TaAl2Cu in P4/mmm | LDA | formation energy: -0.3 eV/atom
Al2In3P4Sb in #160 | r²SCAN | formation energy: -0.4 eV/atom
HOScSe in #11 | GGA-PBEsol | formation energy: -1.9 eV/atom
Al3InSe4 in #221 | RPA@r2SCAN | formation energy: -0.5 eV/atom
TiNbC in R3m | LDA | formation energy: -0.6 eV/atom
Cu2HfS3 in #12 | GGA-PBEsol | formation energy: -0.9 eV/atom
AlFe9Zn2 in #164 | MACE-MPA-0 (machine-learned potential) | formation energy: 0.0 eV/atom
Cu2NaSe2Tl in #164 | PET-OMat-S (machine-learned potential) | formation energy: -0.4 eV/atom
Ca2CdRh3 in #166 | r²SCAN | formation energy: -0.4 eV/atom
Ag2ZnCl4 in I-42m | HSE06 | formation energy: -0.9 eV/atom
CaO2Sn in #59 | BEEF-vdW | formation energy: -2.1 eV/atom
CaInN3Sr2 in #123 | GGA-PBEsol | formation energy: -0.5 eV/atom
β-Mg3As2 in P-3m1 | LDA | formation energy: -0.6 eV/atom; vs experiment: Mg3As2 (phase not stated): formation enthalpy -440 kJ/mol (298 K, Knudsen effusion mass spectrometry)
BaClLuO2 in #99 | GGA-PBEsol | formation energy: -3.0 eV/atom
CdCuZr in #187 | LDA | formation energy: -0.1 eV/atom
MgCdZn2Te4 in I-42m | PBEsol+D3(BJ) (remark: doubtful: it includes the strain energy of another functional's geometry) | formation energy: -0.4 eV/atom